When In-site B (BIn) in cubic indium sesquioxide (at the 24d position, 6 × O at ⟨d⟩ = 2.19 Å) is calculated with r2SCAN with HSE06 band edges (remark: a charge may not be stable; the carriers may be the host's own), the highest stable defect charge state is 4 e.

When toluene adsorbed on bare Cu(111) (molecular adsorption, coverage 1.14 nm⁻²) is calculated with r2SCAN+rVV10, the substrate deformation energy E$_{def}$,sub is 0.03 eV, the energy cost of distorting the adsorbate from its free geometry to its adsorbed geometry is 0.02 eV, the adsorbate-surface interaction energy E$_{int}$ at the adsorbed geometry is -0.96 eV and the nonlocal dispersion component of E$_{ads}$ is -0.59 eV.

When the product complex of the gas-phase reaction Hf(CH3O)3Cp + SiH3OH → Hf(OSiH3)(CH3O)2Cp + CH3OH (singlet; second reactant: a molecular model of a lone silanol, in its smallest model; surface modeled: silica) is calculated with PW6B95-D3(BJ)//ωB97X-D3(BJ) (remark: not checked against measurements), the enthalpy at 298 K with respect to the infinitely separated reactants is -58.6 kJ mol⁻¹.

We ran r2SCAN+rVV10 on polar orthorhombic (Pca21) Hf$_{0.5}$Zr$_{0.5}$O$_{2}$ with Sc on 12.5% of the cation sites and compensating vacancies on 3.12% of the O sites ((001) film, -2% biaxial strain, one Hf$_{14}$Zr$_{14}$Sc$_{4}$O$_{62}$ SQS) (remark: not checked against measurements; the polar phase is strongly distorted) and found that its average low-frequency dielectric constant at constant strain is 27.3, its out-of-plane static dielectric constant at fixed strain is 37.7, its direction-averaged optical permittivity is 4.83, its static relative permittivity ε$_{r}$ along the long axis a at constant strain is 20.3, its clamped static relative permittivity along b is 23.8 and its ε$_{c}$ at fixed strain (static, polar axis) is 37.7.

When chlorotrimethylsilane on the bare InP(110) surface (molecular adsorption, coverage 0.68 nm⁻²) is calculated with RPBE-D3//r2SCAN+rVV10 (remark: the same calculation in r2SCAN+rVV10 missed its lab check), the adsorption energy (negative if bound) is -0.50 eV.

When the Langmuir–Hinshelwood reaction Si$_{2}$H$_{6}$* + Cl* → SiH$_{3}$SiH$_{2}$* + HCl* on the Si termination of PtSi(011) (axis convention b < a < c) is calculated with optB88-vdW//rev-vdW-DF2 (remark: not checked against measurements), the reaction energy E$_{rxn}$, non-interacting separate adsorbates is 0.60 eV.

We ran DD-PBE0 on self-trapped holes (a peroxide at charge +2) in amorphous In-Ga-Zn oxide (In:Ga:Zn = 1:4:1) (on atoms within a few Å of an O site at the top of the valence band, originally bonded to Ga at 1.80 Å, In at 2.07 Å, Zn at 2.09 Å) (remark: a learned potential made the glass; not checked against measurements, and a related check on crystals missed; a single hole may be bound too weakly; one site in one model; includes a lasting rearrangement of the glass) and found that its effective two-electron correlation energy (U_eff) is -1.71 eV.

When HfO$_{2}$ (hafnium dioxide) [P2$_{1}$/c] (baddeleyite-type, a < b < c setting, β = 100°, [001] compression with zero transverse and shear stresses) is calculated with DFT (r2SCAN), the length of the most stretched Hf–O bond at 10% compressive strain is 2.100 Å, the length of the most stretched Hf–O bond at 12% compressive strain is 2.107 Å, the length of the most stretched Hf–O bond at 14% compressive strain is 2.115 Å, the length of the most stretched Hf–O bond at 16% compressive strain is 2.127 Å, the length of the most stretched Hf–O bond at 16.5% compressive strain is 2.132 Å and the length of the most stretched Hf–O bond at 17% compressive strain is 2.137 Å.

When the gas-phase dissociative electron attachment e⁻ + Cu(OH)(dmap) → Cu(dmap) + OH⁻ (dmap: 1-dimethylamino-2-propoxo) is calculated with B2GP-PLYP-D3(BJ)//ωB97X-D3(BJ) (remark: not checked against measurements), the 0 K thermochemical threshold energy is 1.00 eV.

When CHOH on Mo(110) with 8.9 preadsorbed Cl atoms per nm² (surface cell area 1.12 nm²) is calculated with RPBE//rev-vdW-DF2 (remark: the same calculation in rev-vdW-DF2 missed its lab check on clean surfaces), the E$_{form}$ (ref. CH$_{4}$(g), H$_{2}$O(g), H$_{2}$(g)) is 3.34 eV.

We ran B2GP-PLYP-D3(BJ)//ωB97X-D3(BJ) on the gas-phase dissociative ionization e⁻ + TaF4(NHtBu) → TaF3(NHtBu) + F⁺ + 2 e⁻ (remark: not checked against measurements) and found that its 0 K thermochemical threshold energy is 23.58 eV.

When the reaction [C6H15O3Si]* + Ru(tmm)(CO)3 → [C6H15O3Si]Ru(tmm)(CO)2* + CO (Ru(tmm)(CO)3 = tricarbonyl(trimethylenemethane)ruthenium) at a full inhibitor layer of trimethoxy(propyl)silane (bound by Si(nPr)(OMe)3 → SiC6H15O3* + ½ H2; 1.9 per nm²) on bare Ru(0001) (1.57 nm² cell, gas at 10 Pa) is calculated with transition-state theory on rev-vdW-DF2//r2SCAN+rVV10 (remark: not checked against measurements; an unconfirmed saddle; the separated products may be too high; with estimated vibrations), the log10 of the net turnover frequency in s⁻¹ at 150 °C, neglecting competing reactions is -18.8, the log10 of the net turnover frequency in s⁻¹ at 250 °C, neglecting competing reactions is -15.5 and the log10 of the net turnover frequency in s⁻¹ at 350 °C, neglecting competing reactions is -13.1.

We ran r2SCAN+rVV10 on a 3 ML film of MoS$_{2}$ with layer sequence (AbA)(BcB)(CaC) (stacking listed bottom to top, anions in uppercase) (remark: not checked against measurements) and found that its layer-projected weight of the conduction band minimum (CBM) on layer 2 from the bottom is 0.00 % and its layer-projected weight of the conduction band minimum (CBM) on layer 3 from the bottom is 0.00 %.

We ran ωB97M-V//ωB97X-D3(BJ) on the reaction Sc(SH)$_{3}$(g) + e⁻ → Sc(SH)$_{2}$⁺(g) + SH(g) + 2e⁻ (remark: not checked against measurements) and found that its 0 K thermochemical threshold energy is 10.64 eV.

We ran DFT (r2SCAN) on polar orthorhombic (Pca21) HfO2 with N on 3.12% of the anion sites and F on 3.12% of the anion sites (mechanically free, Hf$_{32}$O$_{60}$N$_{2}$F$_{2}$ cell, monodomain, long axis as 1, polarization as 3, sign of P taken from the fluorite reference) (remark: not checked against measurements) and found that its e$_{33}$ is -1.00 C m⁻², its e$_{31}$ is -1.75 C m⁻², its e$_{32}$ is -1.37 C m⁻², its e$_{15}$ is -0.29 C m⁻² and its e$_{24}$ is 0.57 C m⁻².

We ran ωB97M-V without VV10//ωB97X-D3(BJ) on gaseous RhOBr (name: bromooxorhodium) (remark: not checked against measurements) and found that its isotropic static electronic polarizability is 9.18 Å3.

When gaseous Zr(NH2)2(NMe2)⁺ (singlet, cation of: diamido(dimethylamido)zirconium) is calculated with ωB97X-D3(BJ), the shortest central atom–ligand distance d(Zr–N) is 1.962 Å, the max. central atom-ligand distance d(Zr-N) is 1.995 Å, the N-Zr-N bond angle (min.) is 118 deg and the largest N–Zr–N bond angle is 119 deg.

We ran HSE06 on r2SCAN geometries on an O atom (bonded to 2 In and 1 Ga; 3.09 Å from the defect) at an O vacancy holding two H (charge +2; as one H on metal and a hydroxyl; the missing O was bonded to 2 In, 1 Ga and 1 Zn; nearest metals Ga at 1.7 Å, Zn at 2.2 Å, In at 2.3 Å, In at 2.3 Å and In at 3.7 Å) in amorphous InGaZnO4 (cooled at 270 K/ps) (remark: such values missed their lab check; a learned potential made the glass) and found that its ¹⁷O QCC (C_Q) is 4.51 MHz.

We ran RPA@r2SCAN on r2SCAN+rVV10 geometries on the flat-layered hexagonal phase of AlN, with out-of-plane buckling not allowed (-3% biaxial strain relative to the wurtzite phase's (0001) plane) (remark: not checked against measurements) and found that its energy above the wurtzite film is 699.9 meV per formula unit.

When isolated Sb atom on defective free-standing ML 1H-MoSe$_{2}$ (one V_Se, upper Se sublayer) is calculated with RPBE on r2SCAN+rVV10 geometries (remark: the same calculation in r2SCAN+rVV10 missed its lab check), the binding energy at the most stable site, relative to the free atom (positive = bound) is 2.57 eV, the relative energy of the permeation transition state (reference: isolated atom) is 3.85 eV, the energy of the lowest-energy site referenced to the adatom on the pristine sheet is -2.65 eV and the energy of the penetration transition state referenced to the adatom on the pristine sheet is 3.78 eV.

We ran r2SCAN on r2SCAN+rVV10 geometries on intact adsorbed BuOH on Al$_{2}$O$_{3}$ (amorphous, 7.2 surface OH per nm²) (adsorption density 0.90 nm⁻²) (remark: one small patch, and a learned potential made the glass; the surface is metastable, as it has a lower form) and found that its vacuum level (VL) shift due to the adsorbate, referenced to the adsorbate-free surface is -0.57 eV.

We ran rev-vdW-DF2 on a cluster of 4 Cu atoms on graphene (lowest-energy structure found, unreacted with the surface) (remark: the same calculation in r2SCAN+rVV10 missed its lab check) and found that its cluster binding energy per atom vs. separated adatoms on the surface (positive = bound) is 1.38 eV, its single-atom removal energy, referenced to an isolated adatom on the surface is 1.91 eV, its formation energy per atom with respect to bulk metal is 1.81 eV, its cluster binding energy per atom with respect to atoms in vacuum (> 0 if bound) is 1.78 eV and its dissociation energy into adsorbed 2-atom and 2-atom clusters is 1.11 eV.

When the etch step (*Si)3Si(CH3) + HF(g) → (*Si)3SiF + CH4(g) (HF replacing CH3) on fully CH$_{3}$-capped Si(111) (1:1 ratio of CH$_{3}$ to top-layer Si) (1.15 nm² surface cell) is calculated with r2SCAN+rVV10 (remark: this method missed its lab check on barriers), the activation energy from the adsorbed state is 1.95 eV, the transition-state energy relative to the separated reactants is 1.79 eV and the energy barrier for the back reaction from the adsorbed product complex is 3.33 eV.

When an O atom (bonded to 2 Ga; 3.01 Å from the defect) at an O vacancy holding one H (charge +1; as H on metal; the missing O was bonded to 4 Ga; nearest metals Ga at 1.8 Å, Ga at 2.1 Å, Ga at 2.2 Å, Ga at 2.3 Å and Ga at 3.4 Å) in amorphous Ga2O3 is calculated with HSE06 on r2SCAN geometries (remark: such values missed their lab check; a learned potential made the glass), the ¹⁷O QCC (C_Q) is -5.83 MHz.

We ran B2GP-PLYP-D3(BJ)//ωB97X-D3(BJ) on the gas-phase ion-pair formation e⁻ + Si(OH)(OtBu)2 → Si(OtBu)2⁺ + OH⁻ + e⁻ (remark: not checked against measurements) and found that its 0 K thermochemical threshold energy is 9.49 eV.

We ran optB88-vdW//rev-vdW-DF2 on the step in which adsorbed CH$_{3}$CHCO and adsorbed O react to give adsorbed CH$_{2}$CHCO and adsorbed OH on Co(0001) (remark: the same calculation in rev-vdW-DF2 missed its lab check) and found that its activation energy E$_{a}$ (reference: reactants adsorbed separately) is 1.42 eV.

We ran r2SCAN+rVV10 on HCl on W(110) precovered with 0.5 ML O in threefold hollow sites, (2×1) cell (molecular adsorption, coverage 0.88 nm⁻²) (remark: at best metastable, as a reacted form is lower in r2SCAN+rVV10) and found that its substrate deformation energy E$_{def}$,sub is 0.02 eV, its energy cost of distorting the adsorbate from its free geometry to its adsorbed geometry is 0.01 eV, its adsorbate-surface interaction energy E$_{int}$ at the adsorbed geometry is -0.38 eV, its nonlocal dispersion component of E$_{ads}$ is -0.17 eV, its change in zero-point energy upon adsorption is 0.04 eV and its highest harmonic vibrational frequency of the adsorbate is 2675 cm^-1.

When an In atom (bonded to 6 O at 2.06 to 2.27 Å) in non-crystalline In-Zn oxide of metal composition In:Zn = 1:5 (defect-free, melt-quenched sample 1) is calculated with HSE06 on r2SCAN geometries (remark: such values missed their lab check, which had only other elements; a learned potential made the glass), the indium-115 quadrupolar coupling C_Q is -197 MHz.

When a surface Co atom (bonded to 7 Si, and to Zn of the adsorbate; 0.6 Å below the adsorbate-free surface's top heavy atom; one of 2 alike) beside reacted ZnEt2 (split into C2H5Zn (on Co and Si) and C2H5 (on Si)) on clean CoSi$_{2}$(111) with the surface stacking sequence Si/Co/Si (adsorption density 0.91 nm⁻²) is calculated with PBEsol ΔSCF on r2SCAN+rVV10 geometries (remark: its lab check passed, but had no case like this; its calibration, in a metal, may not carry over; other products may be lower), the BE(Co 2p3/2) relative to the Fermi edge with single-line experimental calibration is 778.32 eV.

When an O atom (bonded to 2 In and 2 Zn; 3.20 Å from the defect) at an O vacancy holding two H (charge 0; as two H on metals; the missing O was bonded to 2 In and 2 Zn; nearest metals In at 2.2 Å, In at 2.2 Å, Zn at 2.6 Å, Zn at 3.1 Å and In at 3.7 Å) in amorphous multicomponent oxide with In, Ga and Zn cations in a mole ratio of 2:1:2 is calculated with DFT (r2SCAN) (remark: not checked against measurements; a learned potential made the glass; with the core hole its sign may differ), the initial-state O 1s core-level shift (CLS) from the mean O binding energy in the defect-free film is 0.35 eV and the defect-induced initial-state shift in the O 1s binding energy of the same atom is 0.29 eV.

We ran DFT (r2SCAN) on GaAs (gallium(III) arsenide) [F$\bar{4}$3m] ((111) biaxial tension, equal in-plane strains, zero out-of-plane normal stress) and found that its out-of-plane strain at 0.8% biaxial strain is -0.3 %, its out-of-plane strain at 2% biaxial strain is -0.8 %, its out-of-plane strain at 4% biaxial strain is -1.5 %, its out-of-plane strain at 6% biaxial strain is -2.2 %, its out-of-plane strain at 8% biaxial strain is -2.9 % and its out-of-plane strain at 10% biaxial strain is -3.5 %.

When the aqueous oxidation of the Si-H bond of SiH2F-H by H2O2 (3 further explicit waters, etchant at 1 mol/L, multistep oxidation) is calculated with r2SCAN-D4/SMD//B3LYP-D4 (remark: this method missed its lab check), the relative Gibbs energy of the pre-reactive complex (25 °C, separated reactants as zero) is 23.5 kJ mol⁻¹, the Gibbs free energy at 25 °C of adduct intermediate Int1 referenced to the infinitely separated reactants is 14.4 kJ mol⁻¹, the ΔG(TS2, 2 H transfers) vs. separated reactants at 25 °C is 30.6 kJ mol⁻¹, the relative free energy at 25 °C of the adduct formed as the second intermediate, with the sum of the isolated reactants set to zero is 27.4 kJ mol⁻¹, the Gibbs energy of the third transition state relative to the separated reactants (Si-O forms, H-O forms, Si-H breaks and O-O breaks, 25 °C) is 57.0 kJ/mol and the product-complex free energy at 25 °C, referenced to the free reactants is -433.8 kJ mol⁻¹.